Calculated properties

## trigonal ordered Ga$_{0.625}$Al$_{0.375}$Se$_{0.625}$S$_{0.375}$ (P3m1)
TASK results
m$_{h}$* (harmonic average over directions): 0.914 m_e

## tetragonal LiGaSnSe$_{4}$ (I$\bar{4}$)
PBEsol results
formation energy: -0.63 eV per atom

## Sc2FeAlC (P4/mmm), at 3 GPa
HSE06 results
calculated band-gap energy: 0.00 eV

## TiNiCo6 (P4/mmm), P4/mmm order with 67% unlike pairs
EAM (force field) results
energy relative to the Fm$\bar{3}$m ordering: -8.361 meV per atom

## rhombohedral ZnO (zinc oxide) (R3m), under biaxial strain of -1% in the (10$\bar{1}$0) plane
HSE06 results
calculated minimum direct band gap: 2.414 eV
E(ε) − E(0): 1.643 meV per atom
mean in-plane normal stress in the tension-positive convention: -1.999 GPa
experiment: unstrained ZnO (wurtzite, P63mc): band gap 3.2 eV

## tetragonal SrZn$_{2}$InGe (I4mm)
r²SCAN+rVV10 results
DOS within ~0.2 eV of E$_{F}$: 0.210 states/eV per atom

## SrYMg4Pt2 (Amm2), +2% uniaxial strain along [100], other dimensions held
HSE06 results
calculated band-gap energy: 0.00 eV

## trigonal GeC (germanium carbide) (P3m1)
PET-OMat-S (machine-learned potential) results
formation energy: 0.79 eV per atom